compound  space group  system  theory  remark  result
amorphous Si3N4 with 4.3×10¹⁴ cm⁻² NH2 and 4.3×10¹⁴ cm⁻² NH  -  reaction Mo(C6H6)2 → Mo(C6H6)* + C6H6 at a full inhibitor layer of acetylacetone (enol) (bound by Hacac + NH2* → C5H7O2* + NH3; 3.4 per nm²), less one molecule per cell,, surface cell area 1.16 nm²  r2SCAN+rVV10  an unconfirmed saddle; one patch of a glass that a learned potential made; the slab has a lower form  Bader charge of the reacting N atom at the transition state -1.60 e; Bader charge of the reacting Mo atom at the transition state 1.30 e
amorphous HfO2 with 6.7 OH per 100 Å² of surface  -  reaction OH* + BuPO3H2 → O2P(OH)Bu* + H2O (BuPO3H2 = butylphosphonic acid), surface cell area 1.19 nm²  r2SCAN+rVV10  one patch of a glass that a learned potential made  length of the new Hf-O bond in the product 2.18 Å
gas-phase reaction TaH(OEt)4 → Ta(OEt)3 + EtOH  -  -  r2SCAN-D4//PBE0-D3(BJ)  not checked against measurements; the saddle lies below the separated products  activation enthalpy at 298 K (one step) 232.1 kJ/mol
aqueous conversion of [Ti(C3H2O4)(OH)3(H2O)]⁻ (distorted octahedral, singlet, ligand bound by 2 carboxyl O) to [TiO(C3H2O4)(OH)(H2O)]⁻ (square pyramidal, singlet, ligand bound by 2 carboxyl O)  -  balanced by liquid water; ligand, in any protonation state: malonate  PBE0-D3(BJ)/SMD//B3LYP-D4 with no outer waters  not checked against measurements  standard Gibbs energy change at 25 °C 0.4 kJ/mol
polar orthorhombic (Pca21) ZrO2 with Sn on 18.8% of the cation sites  -  stress-free, one quasi-random Zr26Sn6O64 cell, single domain, axis 1 the long one and 3 along the polarization as counted from fluorite  hybrid DFT (HSE06)  not checked against measurements  elastic constant C44 86 GPa; elastic constant C55 38 GPa; elastic constant C66 98 GPa
TaN  P-6m2  O bound to the N vacancy, O coordinated by 6 Ta and 8 N  PBEsol on rescaled r2SCAN geometries  not checked against measurements  binding energy of interstitial O to the vacancy (positive if they attract, without zero-point energy) 5.92 eV; binding energy of interstitial O to the vacancy (positive if they attract, with zero-point energy from r2SCAN) 5.97 eV
dissociation of adsorbed Ti(NH2)Cl4 into adsorbed Ti(NH)Cl4 and H on the N/Ti-terminated TiN(100) surface  -  -  rev-vdW-DF2  this method missed its lab check  activation barrier from the adsorbed reactant 1.31 eV
InGaZnO4  P2/m  nitrogen atom occupying an oxygen lattice site, cation-ordered model, O sublattice site surrounded by 2 Ga + 2 Zn at 2.03 Å on average, spin moment 2 μB at charge +1 and 1 μB at charge 0, higher-energy local minimum at charge +1  hybrid DFT (HSE06)  one charge is never the lowest (negative U); such values missed their lab check  effective phonon energy (charge +1, along the +1/0 configuration coordinate) 27 meV; relaxation energy (charge 0, from the geometry of charge +1) 0.84 eV; Huang Rhys factor (charge 0, from the geometry of charge +1) 23; effective phonon energy (charge 0, along the +1/0 configuration coordinate) 30 meV; emission width at 0 K (electron capture at charge +1) 0.46 eV
hydrogenated amorphous silicon carbon nitride (SiCN:H) with 39 at.% H (model composition Si36N22C28H54)  -  reaction Si-CH3 + CH3OH → Si-OCH3 + CH4 of one molecule with one Si-CH3 bond, 1.86 Å bond selected for a low-energy activated complex, first shell of 2 N and 2 C for the attacked Si, 3 H and 1 Si for the leaving C, Si–C–neighbor angles 110°, 111°, 112°  r2SCAN+rVV10  this method missed its lab check on reaction energies; the glass is a bond-switching model  reaction energy (from the free gas and the empty glass, with the by-product removed to the gas, negative if favourable) -1.34 eV
CHCHC* on Ni/Si-terminated NiSi(111)  -  -  optB88-vdW//rev-vdW-DF2  the same calculation in rev-vdW-DF2 missed its lab check  formation energy (against CH4(g) and H2(g)) 3.36 eV
bare Ru(0001)  -  tetrakis(dimethylamido)hafnium adsorbed on a full inhibitor layer of benzaldehyde (bound by benzaldehyde → C7H5O* + ½ H2; 2.5 per nm²), 1.57 nm² cell, gas at 10 Pa  transition-state theory on rev-vdW-DF2//r2SCAN+rVV10  not checked against measurements; with estimated vibrations  log10 of the equilibrium fractional coverage by the intact molecule, ignoring reactions (250 °C) -8.6
a-InGaZnO (In:Ga:Zn = 1:1:4)  -  O atom (bonded to 4 Zn at 1.94 to 2.02 Å), defect-free, melt-quenched sample 2  HSE06 on r2SCAN geometries  such values missed their lab check; a learned potential made the glass  quadrupole coupling C_Q of ¹⁷O 2.72 MHz
RuSi  Pm-3m  oxygen interstitial, p(H2O) = p(H2) = 1 bar, assuming no compound formation  PBEsol on rescaled r2SCAN geometries  not checked against measurements  log10 of the solubility in O atoms per host atom (100 °C) -56.6; log10 of the solubility in O atoms per host atom (400 °C) -32.0; log10 of the solubility in O atoms per host atom (800 °C) -20.4
the reaction C2H4* → 2 CH2* on Si-terminated TaSi2(10-12)  -  -  rev-vdW-DF2  this method missed its lab check; the surface itself rearranges  activation barrier from the adsorbed reactant 0.95 eV; energy of the transition state relative to the gas-phase reactant -0.11 eV
AlCl3I* on Al/Sc-terminated Al3Sc(111)  -  -  rev-vdW-DF2  -  net Bader charge on the adsorbate -0.79 e; work function change on adsorption (one adsorbate per 1.16 nm²) 0.73 eV; highest harmonic wavenumber of the adsorbate 549 cm-1
HfSi2  Cmcm  slip by [10-1] on (010), between atomic planes 1.55 Å apart, axes c < a < b  DFT (r2SCAN)  not checked against measurements  unstable stacking fault energy (also relaxed sideways) 1490 mJ/m²; fraction of the slip at the energy's maximum (also relaxed sideways) 0.25
bixbyite In2O3  -  platinum atom occupying an indium lattice site, indium site of S6 point symmetry, charge q = +1, scattering from mobile carriers omitted, [defect] = 1 × 10²⁶ m⁻³  r2SCAN + T-matrix and Boltzmann transport  this method missed its lab check on dopants that give free carriers  mean phonon-defect scattering rate from the mass change alone (0.5 THz) 0.0079 ns⁻¹; mean phonon-defect scattering rate from the mass change alone (1 THz) 0.14 ns⁻¹; mean phonon-defect scattering rate from the mass change alone (1.5 THz) 0.95 ns⁻¹; mean phonon-defect scattering rate from the mass change alone (2 THz) 5.3 ns⁻¹; mean phonon-defect scattering rate from the mass change alone (3 THz) 34 ns⁻¹; mean phonon-defect scattering rate from the mass change alone (4 THz) 27 ns⁻¹
free-standing wz-ZnO(10-10) (bulk space group P6_3mc, thickness of 6 cation layers)  -  (2×1) surface cell of 34 Å², 2 HF adsorbed per side  one-shot HSE06 on r2SCAN+rVV10 orbitals and geometries  not checked against measurements  surface energy (mean of both faces, relative to the crystal and free HF at 0 K) -0.33 J/m2; energy relative to the bulk wurtzite (P63mc) phase and free HF at 0 K -57.0 meV per cation; energy change from the bare film (per HF taken up, negative if favorable) -1.400 eV
alpha-Al2O3  R-3c  hafnium atom occupying an aluminum lattice site, charge 0, spin 1/2, about C3 symmetry, nucleus: O with 4 Al at 1.86 to 1.98 Å, 3.3 Å from the atom with the most spin, mean of 3 alike  DD-PBE0 on HSE06 geometries  -  isotropic ¹⁷O hyperfine coupling a -19.7 MHz; axial ¹⁷O hyperfine coupling b (A∥ = a + 2b) -1.86 MHz; quadrupole coupling eQVzz/h of ¹⁷O 2.30 MHz; net spin on the atom (in its Voronoi cell) 0.030 electrons
AlH3(N(CH3)3) adsorbed on Al-terminated γ-TiAl(110)  -  -  RPBE//rev-vdW-DF2  the same calculation in rev-vdW-DF2 missed its lab check  adsorption energy (negative if bound) -1.03 eV; formation energy (against Al(s), CH4(g), NH3(g) and H2(g)) 2.34 eV
a free-standing (100) film of 6 cation layers cut from rutile (P42/mnm) TiO2  -  2×2 cell, with 8 H2O taken up on each face per 54 Å² cell  LDA on r2SCAN+rVV10 geometries  the same calculation in r2SCAN+rVV10 missed its lab check  surface energy (mean of both faces, relative to the crystal and free H2O at 0 K) -1.76 J/m2; energy change from the bare film (per H2O taken up, negative if favorable) -1.197 eV
third transition state in the aqueous cleavage of the Si-N bond of SiH2(NH2)-NHSiH3 (a cluster model of hydrogen-rich nitride or polysilazane) by HF with H3O⁺  -  3 further explicit waters, etchant at 1 mol/L, its parts already together, associative path; at this point: Si-F forms and H transfer  ωB97M-V/SMD//B3LYP-D4  -  Si-N Wiberg bond order (bond to the leaving group) 0.41; intrinsic atomic orbital charge on the central Si 1.29 e; intrinsic atomic orbital charge on the leaving N -0.94 e; Si-F Wiberg bond order (forming bond) 0.15
hexagonal close-packed Ti  -  silicon-vacancy complex, minimum-energy geometry along the jump path  DFT (r2SCAN)  a rival form or path lies close; the same calculation in PBEsol missed its lab check  relaxation volume -13.2 Å³
reaction [Al(C2H5O7P2)(H2O)4](aq) ⇌ [Al(C2H4O7P2)(H2O)4]⁻(aq) + H⁺(aq)  -  ligand, in any protonation state: 1-hydroxyethane-1,1-diphosphonate  ωB97M-V/SMD//B3LYP-D4 with 12 explicit outer waters  this method missed its lab check; the method's mean absolute error on like measurements is 1.6 log units  pKa at 25 °C 4.7; standard Gibbs energy of reaction at 25 °C 27.0 kJ/mol